PBEsol at r2SCAN's lattice run on baddeleyite-type HfO2, carbon substituting for oxygen, net charge +3, oxygen site of coordination number 3, defect symmetry C1 finished: ⟨d(C–O)⟩ over 2 O neighbors of the defect C = 1.396 Å
PBEsol at r2SCAN's lattice run on low quartz (SiO2), carbon–potassium complex (C_{Si}–K_{i}), defect charge +1, C1 point symmetry (remark: may depend on the cell's size and k-points) finished: ⟨d(C–O)⟩ over 2 O neighbors of the defect C = 1.363 Å